Relaxed structures from a DFT study of interstitial H at the Ga core of the perfect 60° dislocation in GaAs (F-43m)

They can include metastable forms and reference structures, such as a clean host or a free molecule. Learned potentials proposed many of the starting structures, and made any amorphous part.

The defect in the dipole's cell (As288Ga288H, charge +1), relaxed in r2SCAN:
577
Lattice="18.9511 -19.7375 -0.8986 22.6495 19.7375 0.508 0 0 16.0337" pbc="T T T"
As 24.838 -0.431 -0.204
Ga 27.075 0.483 -0.229
As 23.016 -3.705 0.011
Ga 18.334 -2.878 -0.008
Ga 25.328 -2.871 0.023
Ga 23.183 -6.17 0.139
As 16.093 -3.752 0.079
As 20.646 -16.856 0.201
Ga 23.025 -16.021 0.199
As 23.19 -13.554 0.232
Ga 25.555 -12.76 0.248
As 25.608 -10.27 0.228
Ga 20.929 -9.451 0.218
As 20.874 -6.989 0.159
As 27.962 -6.915 0.206
Ga 16.266 -6.195 0.218
As 30.351 -3.429 0.189
Ga 16.121 -16.038 0.254
As 16.277 -13.583 0.322
Ga 18.579 -12.74 0.259
As 18.624 -10.284 0.263
Ga 27.956 -9.432 0.269
Ga 30.307 -5.982 0.269
Ga 14.064 -9.488 0.382
As 14.009 -7.063 0.385
Ga 11.644 -3.015 0.407
As 11.136 -0.642 0.381
As 11.78 -10.3 0.513
Ga 32.919 -2.766 0.457
Ga 9.474 -6.368 0.618
As 33.676 -0.381 0.596
As 40.451 -0.435 0.639
Ga 36.025 0.425 0.626
As 7.161 -7.049 0.725
As 9.471 -3.986 0.744
As 36.466 2.864 0.828
Ga 5.173 -2.851 0.873
Ga 1.211 0.444 1.033
Ga 32.103 3.937 1.034
Ga 34.431 7.028 0.963
As 5.711 -0.435 1.067
Ga 8.134 0.337 1.064
As 8.82 2.748 1.135
As 32.119 6.332 1.077
Ga 29.812 10.28 1.168
As 29.891 3.042 1.299
Ga 11.355 3.457 1.266
As 11.313 6.006 1.251
Ga 13.649 6.928 1.33
Ga 27.556 7.087 1.264
As 13.655 9.448 1.276
As 27.515 9.506 1.267
Ga 16.002 10.269 1.346
As 16.066 12.754 1.342
Ga 25.33 13.595 1.34
As 18.403 6.151 1.415
As 25.312 6.179 1.375
Ga 20.71 6.98 1.417
As 20.667 9.443 1.38
Ga 22.971 10.281 1.357
As 23.027 12.741 1.378
Ga 18.424 13.553 1.386
As 18.633 16.017 1.439
As 25.506 16.048 1.416
As 14.444 -0.538 1.545
As 16.251 2.836 1.47
As 23.215 2.858 1.532
Ga 18.556 3.686 1.505
Ga 25.464 3.727 1.463
Ga 21.004 16.865 1.452
Ga 16.675 0.389 1.672
Ga 23.618 0.415 1.749
As 21.356 -0.44 1.755
As 28.286 -0.367 1.821
As 19.514 -3.714 2.019
Ga 21.795 -2.881 1.985
As 26.601 -3.662 2.069
Ga 14.929 -2.923 2.065
Ga 28.948 -2.763 2.119
As 17.202 -16.884 2.248
Ga 19.534 -16.022 2.212
Ga 22.039 -12.732 2.236
As 22.092 -10.267 2.226
Ga 24.423 -9.452 2.222
As 17.418 -7.013 2.223
As 24.387 -6.978 2.159
Ga 19.699 -6.171 2.154
Ga 26.714 -6.136 2.186
Ga 30.368 0.762 2.178
As 19.709 -13.563 2.258
Ga 15.176 -12.735 2.339
As 29.118 -10.313 2.294
Ga 17.482 -9.461 2.271
As 31.475 -6.88 2.308
As 15.198 -10.299 2.372
Ga 12.87 -6.265 2.406
Ga 33.857 -6.129 2.441
As 12.746 -3.852 2.392
Ga 10.636 -9.523 2.538
As 34.032 -3.651 2.484
Ga 36.464 -2.867 2.547
As 10.613 -7.124 2.596
Ga 32.726 0.642 2.578
As 37.024 -0.442 2.651
Ga 39.382 0.415 2.655
Ga 6.074 -6.205 2.752
Ga 8.463 -3.089 2.789
As 6.161 -3.773 2.854
Ga 35.442 3.775 2.853
As 35.537 6.2 2.943
As 2.278 -0.41 3.038
As 33.164 3.037 2.984
As 9.049 -0.722 3.091
Ga 4.653 0.441 3.069
As 5.204 2.868 3.102
Ga 7.652 3.627 3.134
Ga 30.982 7.113 3.098
As 7.759 6.117 3.159
Ga 10.139 6.897 3.234
As 30.962 9.516 3.151
As 12.667 2.709 3.31
Ga 28.763 3.943 3.259
As 28.692 6.344 3.26
Ga 12.487 10.327 3.259
Ga 26.389 10.312 3.288
As 26.424 12.749 3.329
Ga 13.146 0.242 3.428
Ga 14.987 3.64 3.429
As 14.877 6.125 3.359
As 21.881 6.157 3.427
Ga 17.205 6.966 3.405
Ga 24.163 7.003 3.379
As 17.179 9.443 3.362
As 24.11 9.456 3.355
Ga 19.507 10.262 3.382
As 19.572 12.729 3.392
Ga 21.9 13.566 3.39
Ga 24.435 16.895 3.434
As 19.765 2.856 3.536
As 26.609 2.893 3.469
Ga 22.044 3.699 3.518
As 22.102 16.026 3.451
As 17.895 -0.442 3.723
Ga 20.16 0.409 3.723
As 24.795 -0.433 3.794
Ga 27.034 0.451 3.767
As 23.008 -3.71 4.019
Ga 18.335 -2.877 4.001
Ga 25.316 -2.868 4.026
H 30.324 0.579 3.971
Ga 23.179 -6.173 4.147
As 16.094 -3.751 4.088
As 20.644 -16.858 4.212
Ga 23.023 -16.021 4.209
As 23.189 -13.555 4.241
As 25.608 -10.27 4.237
Ga 20.926 -9.453 4.227
As 20.871 -6.992 4.167
As 27.96 -6.913 4.215
Ga 16.267 -6.193 4.226
As 30.342 -3.413 4.194
Ga 16.11 -16.043 4.262
As 16.272 -13.587 4.33
Ga 25.554 -12.76 4.257
Ga 18.575 -12.743 4.268
As 18.621 -10.286 4.272
Ga 27.955 -9.43 4.278
Ga 30.301 -5.968 4.28
Ga 14.067 -9.483 4.39
As 14.011 -7.06 4.393
Ga 11.645 -3.014 4.415
As 11.137 -0.641 4.389
As 11.784 -10.291 4.52
Ga 32.906 -2.72 4.471
Ga 9.475 -6.367 4.626
As 33.562 -0.319 4.645
As 7.162 -7.047 4.734
As 40.441 -0.436 4.661
Ga 35.938 0.417 4.654
As 9.472 -3.985 4.752
As 36.456 2.852 4.833
Ga 5.174 -2.851 4.882
Ga 1.204 0.443 5.048
Ga 32.117 3.955 5.022
Ga 34.438 7.04 4.964
As 5.713 -0.436 5.076
Ga 8.135 0.337 5.073
As 8.821 2.749 5.144
As 32.128 6.349 5.072
Ga 29.812 10.282 5.177
As 29.843 3.235 5.28
Ga 11.356 3.457 5.275
As 11.314 6.006 5.259
Ga 13.65 6.928 5.338
Ga 27.551 7.096 5.284
As 13.656 9.448 5.284
As 27.514 9.513 5.284
Ga 25.331 13.594 5.349
Ga 25.452 3.734 5.448
As 18.404 6.151 5.424
As 25.308 6.185 5.384
Ga 20.711 6.98 5.424
As 20.669 9.443 5.388
Ga 16.002 10.271 5.356
Ga 22.973 10.28 5.366
As 23.029 12.739 5.386
As 16.065 12.758 5.355
Ga 18.424 13.556 5.397
As 25.508 16.046 5.425
As 16.252 2.836 5.478
As 23.209 2.859 5.542
Ga 18.556 3.685 5.514
As 18.627 16.021 5.454
Ga 20.998 16.864 5.464
As 14.444 -0.538 5.553
Ga 30.241 0.878 5.615
Ga 16.676 0.389 5.681
As 21.354 -0.44 5.771
As 28.203 -0.341 5.847
Ga 23.615 0.416 5.763
As 19.513 -3.715 6.028
Ga 21.794 -2.881 5.993
As 26.599 -3.653 6.071
Ga 14.93 -2.923 6.073
Ga 28.936 -2.728 6.116
Ga 19.528 -16.023 6.22
Ga 22.037 -12.732 6.244
As 22.091 -10.267 6.234
Ga 24.422 -9.45 6.23
As 17.418 -7.014 6.232
As 24.386 -6.976 6.167
Ga 19.698 -6.172 6.163
Ga 26.713 -6.129 6.193
As 17.194 -16.886 6.256
As 19.706 -13.564 6.266
Ga 15.169 -12.739 6.346
As 29.118 -10.313 6.301
Ga 17.48 -9.463 6.28
As 31.475 -6.88 6.312
As 15.196 -10.302 6.38
Ga 12.871 -6.265 6.414
As 12.746 -3.852 6.4
Ga 10.638 -9.522 6.546
Ga 33.853 -6.117 6.45
As 34.015 -3.636 6.494
As 10.614 -7.123 6.605
Ga 36.448 -2.864 6.56
Ga 32.441 0.694 6.627
As 36.979 -0.434 6.668
Ga 39.353 0.415 6.67
Ga 6.075 -6.205 6.762
Ga 8.464 -3.088 6.797
Ga 35.428 3.768 6.848
As 6.163 -3.774 6.862
As 35.529 6.195 6.946
As 2.279 -0.412 7.047
As 33.147 3.034 6.979
As 9.051 -0.722 7.099
Ga 4.654 0.441 7.078
As 5.204 2.868 7.111
Ga 7.652 3.626 7.142
Ga 30.989 7.111 7.102
As 7.759 6.117 7.168
Ga 10.139 6.897 7.242
As 30.964 9.514 7.159
As 12.667 2.709 7.319
Ga 28.733 3.963 7.278
As 28.692 6.36 7.289
Ga 12.487 10.328 7.265
Ga 26.389 10.316 7.303
As 26.425 12.751 7.341
Ga 13.148 0.242 7.437
Ga 14.988 3.64 7.438
As 14.877 6.125 7.367
As 21.879 6.158 7.437
Ga 17.206 6.965 7.413
Ga 24.16 7.004 7.389
As 17.18 9.442 7.37
As 24.111 9.456 7.365
Ga 19.508 10.262 7.391
As 19.574 12.729 7.4
Ga 21.901 13.564 7.399
Ga 24.436 16.893 7.443
As 19.764 2.856 7.546
As 26.583 2.928 7.481
Ga 22.042 3.701 7.527
As 22.103 16.024 7.46
As 17.893 -0.443 7.734
Ga 20.157 0.409 7.735
As 24.802 -0.424 7.819
Ga 27.022 0.51 7.774
As 23.012 -3.705 8.028
Ga 18.334 -2.878 8.01
Ga 25.321 -2.861 8.032
As 16.094 -3.752 8.097
As 20.641 -16.857 8.218
Ga 23.022 -16.021 8.216
As 23.188 -13.555 8.249
As 25.607 -10.27 8.245
Ga 20.926 -9.452 8.235
As 20.872 -6.99 8.176
As 27.957 -6.915 8.22
Ga 16.267 -6.194 8.235
Ga 23.181 -6.169 8.155
As 30.33 -3.426 8.192
Ga 16.104 -16.043 8.268
As 16.268 -13.587 8.338
Ga 25.553 -12.76 8.265
Ga 18.573 -12.743 8.276
As 18.621 -10.286 8.28
Ga 27.954 -9.432 8.285
Ga 30.298 -5.978 8.282
Ga 14.066 -9.485 8.398
As 14.01 -7.061 8.402
Ga 11.646 -3.015 8.424
As 11.139 -0.642 8.397
As 11.783 -10.295 8.528
Ga 32.868 -2.723 8.483
Ga 9.476 -6.367 8.635
As 33.442 -0.292 8.636
As 7.163 -7.049 8.743
As 40.435 -0.436 8.664
Ga 35.867 0.437 8.657
As 9.472 -3.985 8.761
As 36.442 2.86 8.837
Ga 5.176 -2.852 8.89
Ga 32.136 3.954 9.011
Ga 34.438 7.035 8.971
As 5.717 -0.437 9.082
Ga 8.139 0.337 9.08
Ga 1.201 0.443 9.053
As 32.126 6.345 9.081
As 8.822 2.748 9.152
As 29.888 3.14 9.23
Ga 29.814 10.28 9.186
Ga 11.356 3.457 9.283
As 11.314 6.006 9.267
Ga 13.65 6.928 9.346
Ga 27.549 7.105 9.306
As 13.656 9.448 9.29
As 27.514 9.519 9.301
As 18.404 6.15 9.433
As 25.306 6.194 9.399
Ga 20.711 6.979 9.435
As 20.669 9.442 9.397
Ga 16.001 10.272 9.363
Ga 22.973 10.279 9.376
As 23.03 12.738 9.395
As 16.065 12.76 9.359
Ga 18.424 13.556 9.404
Ga 25.332 13.592 9.36
As 25.51 16.045 9.433
As 16.252 2.836 9.488
Ga 18.557 3.685 9.524
Ga 25.442 3.747 9.472
As 18.626 16.021 9.458
Ga 20.997 16.863 9.47
As 14.444 -0.538 9.563
As 23.205 2.861 9.555
Ga 16.675 0.389 9.691
As 21.353 -0.439 9.784
As 28.261 -0.355 9.813
Ga 23.611 0.419 9.777
As 19.515 -3.714 10.037
Ga 21.796 -2.88 10.003
As 26.604 -3.652 10.08
Ga 14.93 -2.924 10.082
Ga 28.954 -2.765 10.134
Ga 30.255 0.909 10.069
Ga 19.526 -16.023 10.227
As 22.092 -10.266 10.242
Ga 24.424 -9.449 10.238
As 17.419 -7.013 10.24
As 24.389 -6.973 10.175
Ga 19.699 -6.17 10.172
Ga 26.718 -6.131 10.2
As 17.189 -16.885 10.262
As 19.705 -13.564 10.274
Ga 22.037 -12.732 10.252
As 29.118 -10.314 10.309
Ga 17.481 -9.461 10.289
As 31.475 -6.882 10.317
Ga 15.174 -12.735 10.356
As 15.197 -10.299 10.389
Ga 12.87 -6.267 10.423
As 12.746 -3.854 10.409
Ga 33.854 -6.118 10.454
As 34.016 -3.632 10.491
Ga 10.638 -9.526 10.555
As 10.613 -7.126 10.613
Ga 36.449 -2.861 10.563
As 36.956 -0.427 10.653
Ga 39.342 0.417 10.665
Ga 32.568 0.712 10.736
Ga 6.075 -6.206 10.771
Ga 8.464 -3.089 10.806
As 6.163 -3.775 10.872
Ga 35.448 3.78 10.864
As 2.287 -0.412 11.047
As 33.161 3.071 10.994
As 35.533 6.204 10.958
As 9.049 -0.723 11.108
Ga 4.659 0.441 11.082
As 5.205 2.869 11.117
Ga 7.653 3.627 11.149
Ga 30.995 7.106 11.113
As 7.759 6.117 11.175
Ga 10.139 6.896 11.25
As 30.964 9.51 11.168
As 12.666 2.709 11.327
Ga 28.769 3.912 11.258
As 28.711 6.319 11.283
Ga 12.487 10.326 11.273
Ga 26.39 10.314 11.321
Ga 13.146 0.241 11.445
Ga 14.986 3.639 11.447
As 14.876 6.124 11.375
As 21.879 6.159 11.449
Ga 17.205 6.964 11.421
Ga 24.159 7.007 11.405
As 17.179 9.44 11.376
As 24.11 9.458 11.378
Ga 19.507 10.261 11.398
As 19.575 12.727 11.405
As 26.425 12.749 11.354
Ga 21.902 13.563 11.405
Ga 24.438 16.894 11.448
As 26.601 2.916 11.481
Ga 22.043 3.702 11.542
As 22.107 16.022 11.463
As 19.765 2.857 11.558
As 17.894 -0.443 11.744
Ga 20.158 0.41 11.747
As 24.826 -0.429 11.818
Ga 27.053 0.497 11.776
As 23.016 -3.704 12.037
Ga 18.335 -2.877 12.019
Ga 25.328 -2.868 12.045
As 16.094 -3.752 12.106
As 20.644 -16.856 12.223
Ga 23.024 -16.02 12.223
Ga 20.928 -9.451 12.244
As 20.874 -6.989 12.184
As 27.96 -6.916 12.229
Ga 16.267 -6.194 12.244
Ga 23.184 -6.169 12.164
As 30.341 -3.433 12.21
Ga 16.111 -16.04 12.28
As 16.271 -13.584 12.348
As 23.189 -13.554 12.256
Ga 25.554 -12.76 12.273
Ga 18.575 -12.742 12.285
As 18.622 -10.284 12.289
As 25.607 -10.27 12.253
Ga 27.955 -9.434 12.294
Ga 30.304 -5.987 12.293
Ga 14.066 -9.485 12.407
As 14.01 -7.062 12.411
Ga 11.644 -3.016 12.432
As 11.137 -0.643 12.406
As 11.782 -10.296 12.538
Ga 32.887 -2.742 12.493
Ga 9.475 -6.37 12.644
As 40.451 -0.437 12.649
As 33.517 -0.321 12.698
Ga 35.924 0.436 12.683
As 7.162 -7.053 12.752
As 9.471 -3.987 12.77
Ga 5.175 -2.851 12.898
As 36.45 2.864 12.854
Ga 1.212 0.444 13.05
Ga 32.136 3.951 13.041
Ga 34.438 7.034 12.985
As 5.715 -0.436 13.091
Ga 8.136 0.337 13.089
As 32.127 6.343 13.097
As 8.821 2.748 13.16
Ga 29.814 10.275 13.195
As 29.898 3.108 13.25
Ga 11.355 3.456 13.291
As 11.313 6.006 13.276
Ga 27.567 7.066 13.31
As 13.656 9.447 13.299
As 27.521 9.491 13.305
As 18.402 6.151 13.441
As 25.313 6.183 13.405
Ga 13.649 6.927 13.354
Ga 20.708 6.981 13.444
As 20.666 9.443 13.406
Ga 16.002 10.268 13.368
Ga 22.97 10.281 13.386
As 23.028 12.74 13.404
As 16.067 12.754 13.36
Ga 18.426 13.553 13.408
Ga 25.329 13.599 13.368
As 25.508 16.049 13.442
As 16.25 2.836 13.496
Ga 18.554 3.686 13.533
Ga 25.463 3.736 13.485
As 18.632 16.018 13.456
Ga 21.004 16.863 13.473
As 14.441 -0.539 13.571
As 23.219 2.858 13.562
Ga 16.672 0.389 13.699
As 21.368 -0.437 13.788
As 28.283 -0.359 13.83
Ga 23.633 0.417 13.785
As 19.517 -3.713 14.045
Ga 21.798 -2.88 14.012
As 26.609 -3.654 14.092
Ga 14.928 -2.924 14.09
Ga 30.296 0.88 14.116
Ga 19.536 -16.02 14.235
Ga 24.425 -9.449 14.247
As 17.419 -7.012 14.248
As 24.391 -6.973 14.184
Ga 19.7 -6.169 14.18
Ga 26.72 -6.133 14.211
Ga 28.961 -2.77 14.152
As 17.204 -16.881 14.27
As 19.71 -13.561 14.282
Ga 22.04 -12.73 14.261
As 22.094 -10.265 14.251
As 29.118 -10.315 14.318
Ga 17.482 -9.461 14.297
As 31.478 -6.887 14.328
Ga 15.175 -12.734 14.366
As 15.197 -10.298 14.398
Ga 12.869 -6.268 14.431
As 12.745 -3.854 14.418
Ga 33.86 -6.136 14.459
As 34.036 -3.658 14.491
Ga 10.636 -9.527 14.565
As 10.612 -7.128 14.622
Ga 36.471 -2.872 14.567
As 37.043 -0.446 14.643
Ga 39.397 0.417 14.661
Ga 6.074 -6.205 14.778
Ga 8.463 -3.089 14.814
Ga 32.618 0.707 14.768
As 6.162 -3.774 14.879
Ga 35.45 3.781 14.881
As 33.162 3.075 15.023
As 35.535 6.204 14.971
As 9.048 -0.723 15.117
As 2.279 -0.408 15.056
Ga 4.654 0.442 15.091
As 5.204 2.869 15.125
Ga 30.993 7.103 15.129
Ga 7.652 3.626 15.158
As 7.759 6.117 15.184
As 30.962 9.507 15.178
As 12.665 2.709 15.336
Ga 28.799 3.867 15.32
As 28.72 6.287 15.298
Ga 10.138 6.896 15.258
Ga 12.488 10.323 15.282
Ga 26.389 10.314 15.314
As 14.875 6.125 15.384
Ga 17.204 6.966 15.43
Ga 24.161 7.002 15.41
As 17.178 9.442 15.385
As 24.11 9.455 15.382
Ga 19.506 10.262 15.407
As 19.572 12.729 15.415
As 26.424 12.75 15.355
Ga 21.899 13.566 15.414
Ga 13.145 0.241 15.454
As 26.611 2.901 15.497
Ga 14.986 3.64 15.455
Ga 22.046 3.7 15.546
As 21.879 6.157 15.453
As 22.104 16.026 15.473
Ga 24.436 16.897 15.458
As 19.767 2.857 15.562
As 17.894 -0.443 15.748
Ga 20.158 0.409 15.748
